Computed values

With Boltzmann equation in the hybrid HSE06, with Ag's mass set to 23, we obtain for AgZn2AlS4 in #121 (temperature: 300, mass of: Ag, mass: 23.0) a wave-like tunneling fraction of κL at room temperature from the HSE06 Boltzmann transport equation with one element's atomic mass altered of 1.77 %, a four-phonon scattering fraction for heat-carrying phonons at room temperature (BTE, HSE06, one element's mass changed) of 14.1 %, a phonon mean free path at 50% cumulative lattice thermal conductivity at room temperature (BTE, HSE06, one element's mass changed) of 157.1 nm, an a-axis phonon thermal conductivity κph at room temperature from HSE06 Boltzmann transport with one element's mass artificially changed of 8.80 W/m-K, a κph,b (300 K, HSE06 BTE, modified mass for one atomic species) of 8.80 W/m-K and a κph parallel to c at room temperature from the Peierls–Boltzmann equation at the HSE06 level, with one element assigned a different mass of 7.82 W/m-K.
Calculations on the (10-2) surface of Hf3C2O in C2/m with r2SCAN meta-GGA yield a surface formation energy of 1.88 J/m2.
With HSE06 hybrid DFT, we obtain for ordered Mg0.5Zn0.5S in #33 a calculated electronic band gap of 4.09 eV.
With ensemble Monte Carlo (on r2SCAN's valleys corrected by HSE06), we obtain for kesterite-type Cu2MgSnSe4 a drop in electron drift velocity from its peak to its value at twice the peak field of 25 %, a peak electron drift velocity of 1.41 10⁷ cm/s, a field strength at which the electron drift velocity rises to 90% of its maximum of 8.6 kV/cm, a Monte Carlo electron mobility along the field of 2000 cm² V⁻¹ s⁻¹, a threshold field Eth for peak electron velocity of 12 kV/cm and an average electron energy at 100 kV/cm of 0.510 eV.
Calculations on CuCdGaS3 in C2221 (pair: Cd Cu) with PET-MAD, in a cluster expansion on structures that the potential relaxed and DFT didn't yield a disordering temperature from a cluster expansion fitted to a machine-learning potential of 650 K, an anti-site defect concentration at T = 1000 K (MLIP-trained CE) of 29.2 % and an energy of ordering from the cluster expansion of a machine-learned force field of 16 meV atom⁻¹.
With r2SCAN+rVV10, we obtain for Cs2ZnZrSe4 in #70 a lattice contribution to the thermal conductivity at room temperature, maximized over direction (Boltzmann equation, r2SCAN functional) of 1.40 W/m-K.
With r2SCAN, of the electrons alone, at long wavelengths, we obtain for GaGeO3 in #162 a refractive index anisotropy (Δn) of 0.079 and a real part of the refractive index of 1.931.
Calculations on PdSbSe in #198 with r2SCAN meta-GGA yield a ρ of 7.82 g/cm^3, an energy relative to competing phases of -71 meV atom⁻¹, a cohesive energy of the solid of 3.50 eV/atom and a density of states at the Fermi energy of 0.42 per eV per atom. As measured, PdSbSe (P213) has a density of 8.09 g/cm³ (milotaite, calculated from X-ray cell).
With r2SCAN meta-GGA, we obtain for Ti2V2C3 in C2/m a Drude plasma frequency calculated with r2SCAN of 3.42 eV, a line resistivity at 8 nm linewidth and 300 K (square cross-section, r2SCAN) of 28.1 μΩ cm, an electrical resistivity due to phonon scattering at 77 K, calculated with Ziman's formula and the r2SCAN functional of 0.98 μΩ cm, a Drude scattering time τ at room temperature of 21.6 fs, a temperature coefficient of resistivity (TCR) due to electron-phonon scattering at room temperature, calculated with r2SCAN of 0.493 % per K and a resistivity ratio of the least conductive to the most conductive direction at the r2SCAN level of 2.29.
With HSE06 hybrid DFT, we obtain for NdCu3S3 in #148 (remark: 4f moments left out) a magnetic moment of 0.00 μB per atom.
Calculations on MnFe2Co3 in #123 with GGA-PBEsol yield an average transport spin polarization P (phonon scattering only) of 78 %, a maximum spin polarization of the phonon-limited current over all directions of 84 %, a magnitude of the mean spin polarization P of the phonon-limited conductivity of 78 % and a ρph(300 K) along the most conductive axis of 6.52 μΩ cm.
Calculations on a (11-1)-oriented surface of ordered Hf0.5Zr0.5O2 in #14 with r2SCAN+rVV10 yield a surface formation energy of 1.49 J/m2.
With r2SCAN meta-GGA, we obtain for a (11-3)-oriented surface of α-Na2PtO3 (remark: may be polar) a surface formation energy of 1.47 J/m2.
Calculations on YAlO3 perovskite with HSE06 hybrid DFT yield a calculated direct band gap of 7.36 eV and a calculated band gap including spin-orbit coupling of 7.34 eV.
With r2SCAN meta-GGA, we obtain for Sc6Sb5S in C2/m a ρ of 5.22 g/cm^3, an energy relative to competing phases of 35 meV atom⁻¹, a cohesive energy of the solid of 4.58 eV/atom and a density of states at the Fermi energy of 0.23 per eV per atom.
Calculations on rhombohedral InSe with an independent-particle absorption spectrum (r2SCAN, shifted to r2SCAN+rVV10's gap) yield a calculated blueshift of the optical absorption onset from the electronic band gap of 0.24 eV.